Computed values

With r2SCAN+U, we obtain for Y3NiO6 (Pbam) a cell volume per atom of 13.7 Å³ per atom.